{"compound": "Zn2Si33C35", "space_group": "P1", "system": "close pair", "method": "DFT-r2SCAN", "shortest Zn···Zn pair distance d_min [Å]": 2.947}
{"compound": "triclinic Sr6Ga9Al13Zn2", "space_group": "P1", "system": "near pair", "method": "DFT-r2SCAN", "shortest Zn···Zn pair distance d_min [Å]": 2.599}
{"compound": "cubic Ir4ZnSn7", "space_group": "Fd-3m", "system": "long dopant–dopant distance", "method": "DFT-r2SCAN", "shortest Zn···Zn pair distance d_min [Å]": 5.464}
{"compound": "Mn2ZnGa9", "space_group": "P1", "system": "middle pair", "method": "DFT-PBEsol", "shortest Zn···Zn pair distance d_min [Å]": 3.376}
{"compound": "ZnAg5Nb2S8", "space_group": "P1", "system": "close pair", "method": "DFT-r2SCAN", "shortest Zn···Zn pair distance d_min [Å]": 4.107}